- Ti3TaC2N2 (space group R-3m): SevenNet-l3i5 (machine-learned potential) (remark: without LO-TO splitting) maximum zone-center phonon frequency (no LO-TO splitting) 666 cm⁻¹
- La3Ir7Rh2 (space group R-3m): MACE-MPA-0 (machine-learned potential) (remark: without LO-TO splitting) maximum zone-center phonon frequency (no LO-TO splitting) 216 cm⁻¹
- TaTe3 (space group P2_1/m): PET-MAD-S 1.6+D3(BJ) (machine-learned potential) (remark: without LO-TO splitting) maximum zone-center phonon frequency (no LO-TO splitting) 194 cm⁻¹
- ordered Hg0.4Zn0.6Te (space group I-4m2): PET-OMAD-S+D3(BJ) (machine-learned potential) (remark: without LO-TO splitting) maximum zone-center phonon frequency (no LO-TO splitting) 199 cm⁻¹
- Ti4CuBi2 (space group I4/mcm): PET-MAD-S 1.6 (machine-learned potential) (remark: without LO-TO splitting) maximum zone-center phonon frequency (no LO-TO splitting) 307 cm⁻¹
- NbV2Mo (space group P4/mmm): DFT (PBEsol) (remark: without LO-TO splitting) maximum zone-center phonon frequency (no LO-TO splitting) 283 cm⁻¹
- V2Mn3CoSi2 (space group R3m): PET-OMat-S (machine-learned potential) (remark: without LO-TO splitting) maximum zone-center phonon frequency (no LO-TO splitting) 365 cm⁻¹
- La2CoAlO6 (space group R-3): MACE-MPA-0 (machine-learned potential) (remark: without LO-TO splitting) maximum zone-center phonon frequency (no LO-TO splitting) 515 cm⁻¹
- PbSnSSe (space group P2_1/m): DFT (PBEsol) (remark: without LO-TO splitting) maximum zone-center phonon frequency (no LO-TO splitting) 186 cm⁻¹
- Sc4C2SSe (space group P-6m2): MACE-MPA-0 (machine-learned potential) (remark: without LO-TO splitting) maximum zone-center phonon frequency (no LO-TO splitting) 504 cm⁻¹
- ZrCu2Ga (space group Fm-3m): DFT (PBEsol) (remark: without LO-TO splitting) maximum zone-center phonon frequency (no LO-TO splitting) 214 cm⁻¹
- Rh4CoGa5 (space group P4/mmm): DFT (PBEsol) (remark: without LO-TO splitting) maximum zone-center phonon frequency (no LO-TO splitting) 252 cm⁻¹